Computed values

formula; symmetry; system; functional; remark; result
Nb4V2Mo3; P-3m1, #164; -1% biaxial strain parallel to (0001); GGA-PBEsol; doubtful; energy relative to the unstrained cell 2.164 meV/atom
NaScAs2O7; C2; +2% biaxial strain in the (001) plane, other dimensions held; r²SCAN; -; "energy relative to the unstrained cell 6.003 meV/atom; mean in-plane stress, positive in tension 3.907 GPa"
Sc3S; Cmcm, #63; [010] axis strained uniaxially by +1.5%; MACE-MPA-0 (machine-learned potential); -; "energy relative to the unstrained cell 0.764 meV/atom; uniaxial stress, positive in tension 0.821 GPa"
Sr2PtCu; P63/mmc, #194; +3% biaxial (0001) strain at constant perpendicular cell length; CHGNet 0.3.0 (machine-learned potential); -; "energy relative to the unstrained cell 14.08 meV/atom; mean in-plane stress, positive in tension 2.325 GPa"
zinc-blende HgSe; F-43m, #216; +1.2% shear deformation between [110] and [001]; GGA-PBEsol; -; "energy relative to the unstrained cell 0.272 meV/atom; shear stress 0.260 GPa"
YNiIn; P-62m, #189; +3% biaxial (10-10) strain at constant perpendicular cell length; GGA-PBEsol; doubtful; energy relative to the unstrained cell 20.88 meV/atom
ZnTe; P63mc, #186; +2% biaxial (0001) strain at constant perpendicular cell length; AM05; -; "energy relative to the unstrained cell 7.361 meV/atom; mean in-plane stress, positive in tension 2.131 GPa"
Fe10CoPd; C2/m, #12; [010] axis strained uniaxially by +1%; EAM (force field); -; "energy relative to the unstrained cell 0.402 meV/atom; uniaxial stress, positive in tension 1.098 GPa"
Y5Cu4Ga; P4/mmm, #123; [001] axis strained uniaxially by -2.4%; GGA-PBEsol; doubtful; energy relative to the unstrained cell 3.970 meV/atom
W; Fd-3m, #227; +1.5% biaxial strain parallel to (001); PET-OMat-S (machine-learned potential); -; "energy relative to the unstrained cell 5.675 meV/atom; mean in-plane stress, positive in tension 3.586 GPa"
CdRuNi2C; P4/mmm, #123; under uniaxial strain of +4.5% in the [100] direction, other dimensions fixed; r²SCAN; doubtful; energy relative to the unstrained cell 22.08 meV/atom
cubic perovskite KNbO3; -; [001] axis strained uniaxially by -0.5%; r2SCAN+D3(BJ)-ATM; -; "energy relative to the unstrained cell 0.410 meV/atom; uniaxial stress, positive in tension -2.084 GPa"